Within r2SCAN (free layers: 2, k points: 12, layers: 4), O2 on the clean (111) surface of iridium is found to have a dissociation barrier of O2 of 0.00 eV, an E_ads(O2, dissociative) of -3.44 eV and a WF before O2 adsorption of 5.55 eV.